SiH* on Pt(111), 1.29 nm² surface supercell
functional: r²SCAN+rVV10//rev-vdW-DF2
mean formation energy per adsorbate (0.8 per nm², against SiH4(g) and H2(g)): -2.57 eV
mean formation energy per adsorbate (2.3 per nm², against SiH4(g) and H2(g)): -2.45 eV
mean formation energy per adsorbate (4.7 per nm², against SiH4(g) and H2(g)): -2.48 eV
mean formation energy per adsorbate (5.4 per nm², against SiH4(g) and H2(g)): -2.40 eV

F-covered RhAl(110) surface with Al/Rh termination (atomic F adlayer), 1.01 nm² surface supercell
functional: optB88-vdW//rev-vdW-DF2
remark: not checked against measurements; the surface itself rearranges; may be far too high, as forms that rebuild the surface were set aside
mean formation energy per adsorbate (11.9 per nm², against F2(g)): -3.66 eV

C adatom layer on the (10-15) face of ruthenium, 1.35 nm² surface supercell
functional: r²SCAN+rVV10//rev-vdW-DF2
remark: the surface itself rearranges; may be far too high, as forms that rebuild the surface were set aside
mean formation energy per adsorbate (14.0 per nm², against CH4(g) and H2(g)): 2.12 eV

EtCp-covered Co(0001), 1.33 nm² surface supercell
functional: rev-vdW-DF2
remark: not checked against measurements; at best metastable in rev-vdW-DF2; a forced packing, past saturation
mean formation energy per adsorbate (4.5 per nm², against CH4(g) and H2(g)): 6.75 eV

CH3O/MoSi2(110) adlayer (tetragonal, Mo/Si-terminated substrate), 1.25 nm² surface supercell
functional: r²SCAN+rVV10//rev-vdW-DF2
remark: not checked against measurements; the surface itself rearranges
mean formation energy per adsorbate (9.6 per nm², against CH4(g), H2O(g) and H2(g)): 0.60 eV

an adlayer of Cp on Hf/N-terminated HfN(100), 1.03 nm² cell
functional: r²SCAN+rVV10//rev-vdW-DF2
remark: not checked against measurements
mean formation energy per adsorbate (1.0 per nm², against CH4(g) and H2(g)): 4.45 eV
mean formation energy per adsorbate (1.9 per nm², against CH4(g) and H2(g)): 4.42 eV

an adlayer of NH2 on Ni/Si-terminated NiSi(010) (axes b < a < c), 1.16 nm² cell
functional: RPBE//rev-vdW-DF2
remark: not checked against measurements; the surface itself rearranges; lies above a mixture of thinner and denser layers in rev-vdW-DF2; may be far too high, as forms that rebuild the surface were set aside
mean formation energy per adsorbate (13.0 per nm², against NH3(g) and H2(g)): 0.32 eV

acac/Mo(110), 1.75 nm² cell, acac: acetylacetonate
functional: r²SCAN+rVV10//rev-vdW-DF2
remark: not checked against measurements
mean formation energy per adsorbate (0.6 per nm², against CH4(g), H2O(g) and H2(g)): 2.59 eV
mean formation energy per adsorbate (1.1 per nm², against CH4(g), H2O(g) and H2(g)): 2.54 eV
mean formation energy per adsorbate (1.7 per nm², against CH4(g), H2O(g) and H2(g)): 2.55 eV
mean formation energy per adsorbate (2.3 per nm², against CH4(g), H2O(g) and H2(g)): 2.61 eV
mean formation energy per adsorbate (2.9 per nm², against CH4(g), H2O(g) and H2(g)): 2.69 eV

atomic Si adlayer on Co/Si-terminated CoSi2(110), 1.21 nm² surface supercell
functional: optB88-vdW//rev-vdW-DF2
remark: not checked against measurements
mean formation energy per adsorbate (0.8 per nm², against SiH4(g) and H2(g)): -0.13 eV
mean formation energy per adsorbate (12.4 per nm², against SiH4(g) and H2(g)): -0.23 eV
mean formation energy per adsorbate (14.8 per nm², against SiH4(g) and H2(g)): -0.22 eV

adlayer of EtCp on Co/Si-terminated CoSi(100), 1.17 nm² surface supercell
functional: RPBE//rev-vdW-DF2
remark: not checked against measurements
mean formation energy per adsorbate (0.9 per nm², against CH4(g) and H2(g)): 7.87 eV
mean formation energy per adsorbate (1.7 per nm², against CH4(g) and H2(g)): 7.95 eV
mean formation energy per adsorbate (2.6 per nm², against CH4(g) and H2(g)): 8.37 eV
mean formation energy per adsorbate (3.4 per nm², against CH4(g) and H2(g)): 8.58 eV
mean formation energy per adsorbate (4.3 per nm², against CH4(g) and H2(g)): 8.96 eV
mean formation energy per adsorbate (5.1 per nm², against CH4(g) and H2(g)): 9.29 eV

CH3C* on Rh(211), 1.07 nm² surface supercell
functional: RPBE//rev-vdW-DF2
remark: the surface itself rearranges; a forced packing, past saturation
mean formation energy per adsorbate (13.1 per nm², against CH4(g) and H2(g)): 3.65 eV

adsorbed CH on Si-terminated PtSi(011), with lattice axes ordered b < a < c, 1.58 nm² surface supercell
functional: RPBE//rev-vdW-DF2
remark: not checked against measurements; the surface itself rearranges; lies above a mixture of thinner and denser layers in rev-vdW-DF2
mean formation energy per adsorbate (2.5 per nm², against CH4(g) and H2(g)): 2.23 eV
mean formation energy per adsorbate (5.1 per nm², against CH4(g) and H2(g)): 2.20 eV
mean formation energy per adsorbate (8.9 per nm², against CH4(g) and H2(g)): 2.33 eV

an adlayer of TiCp on Al-terminated γ-TiAl(110), 1.83 nm² cell
functional: rev-vdW-DF2
remark: not checked against measurements; the program warned about an electronic state
mean formation energy per adsorbate (4.4 per nm², against Ti(s), CH4(g) and H2(g)): 4.33 eV

(001) facet of θ-CuAl2, Al-terminated, with adsorbed CH3C, 1.46 nm² surface supercell
functional: rev-vdW-DF2
remark: not checked against measurements
mean formation energy per adsorbate (0.7 per nm², against CH4(g) and H2(g)): 1.51 eV
mean formation energy per adsorbate (2.7 per nm², against CH4(g) and H2(g)): 1.43 eV

CH3O adlayer on the Al-terminated Al3Ti (110) facet, 1.4 nm² surface supercell
functional: rev-vdW-DF2
remark: not checked against measurements; the surface itself rearranges; may be far too high, as forms that rebuild the surface were set aside
mean formation energy per adsorbate (12.9 per nm², against CH4(g), H2O(g) and H2(g)): 0.11 eV

an adlayer of SiH on Si-terminated TiSi(210) (axes b < c < a), 0.97 nm² cell
functional: RPBE//rev-vdW-DF2
remark: not checked against measurements; at best metastable in rev-vdW-DF2
mean formation energy per adsorbate (16.4 per nm², against SiH4(g) and H2(g)): 0.34 eV

CH3O* on Cu(111), 0.9 nm² surface supercell
functional: RPBE//rev-vdW-DF2
remark: the surface itself rearranges; at best metastable in rev-vdW-DF2; a forced packing, past saturation
mean formation energy per adsorbate (11.1 per nm², against CH4(g), H2O(g) and H2(g)): 2.63 eV

adsorbed CN layer on N-terminated ε-phase TaN(10-11), 1.12 nm² surface supercell
functional: optB88-vdW//rev-vdW-DF2
remark: not checked against measurements
mean formation energy per adsorbate (10.7 per nm², against CH4(g), NH3(g) and H2(g)): 2.23 eV

(CH3)3CN* on W(110), 1.78 nm² surface supercell
functional: rev-vdW-DF2
remark: not checked against measurements
mean formation energy per adsorbate (0.6 per nm², against CH4(g), NH3(g) and H2(g)): 0.56 eV
mean formation energy per adsorbate (1.1 per nm², against CH4(g), NH3(g) and H2(g)): 0.52 eV
mean formation energy per adsorbate (1.7 per nm², against CH4(g), NH3(g) and H2(g)): 0.51 eV
mean formation energy per adsorbate (2.2 per nm², against CH4(g), NH3(g) and H2(g)): 0.49 eV
mean formation energy per adsorbate (2.8 per nm², against CH4(g), NH3(g) and H2(g)): 0.65 eV
mean formation energy per adsorbate (3.4 per nm², against CH4(g), NH3(g) and H2(g)): 0.85 eV

CN adlayer on the Al-terminated Al3Ta (110) facet, 1.4 nm² surface supercell
functional: RPBE//rev-vdW-DF2
remark: not checked against measurements
mean formation energy per adsorbate (0.7 per nm², against CH4(g), NH3(g) and H2(g)): 2.85 eV

adlayer of atomic N on Mo/N-terminated β-Mo2N(001), 1.08 nm² surface supercell
functional: rev-vdW-DF2
remark: not checked against measurements; the surface itself rearranges; a forced packing, past saturation
mean formation energy per adsorbate (17.6 per nm², against N2(g)): -0.14 eV

an adlayer of BH on Ir(211), 1.09 nm² cell
functional: RPBE//rev-vdW-DF2
mean formation energy per adsorbate (20.1 per nm², against BH3(g) and H2(g)): -1.35 eV
mean formation energy per adsorbate (21.0 per nm², against BH3(g) and H2(g)): -1.28 eV
mean formation energy per adsorbate (21.9 per nm², against BH3(g) and H2(g)): -1.22 eV
mean formation energy per adsorbate (23.8 per nm², against BH3(g) and H2(g)): -1.09 eV

Me-amd overlayer on the mixed Al/Ni-terminated (110) face of NiAl, 1.64 nm² cell, Me-amd: N,N'-dimethylacetamidinate
functional: rev-vdW-DF2
remark: not checked against measurements; a forced packing, past saturation
mean formation energy per adsorbate (4.3 per nm², against CH4(g), NH3(g) and H2(g)): 4.02 eV

layer of adsorbed Zr atoms on Si-terminated ZrSi2(021) (c < a < b setting), 0.92 nm² surface supercell
functional: optB88-vdW//rev-vdW-DF2
remark: not checked against measurements; the surface itself rearranges; may be far too high, as forms that rebuild the surface were set aside
mean formation energy per adsorbate (14.2 per nm², against Zr(s)): 0.09 eV